First-principles data

Cs<sub>6</sub>BaBr<sub>8</sub> (R-3, no. 148) by r2SCAN+rVV10 shifted to the HSE06 gap → refractive index at long wavelengths 1.66, electronic permittivity 2.76, refractive index at 589 nm 1.69, birefringence at long wavelengths 0.001, birefringence at 589 nm 0.001, Abbe number 37
Na3Np2PuS6 (C2/m) by r2SCAN shifted to the HSE06 gap → refractive index at long wavelengths 2.55, electronic permittivity 6.50, refractive index at 589 nm 2.12, birefringence at long wavelengths 0.559, birefringence at 589 nm 1.461, onset of direct absorption at 1 per μm 1.71 eV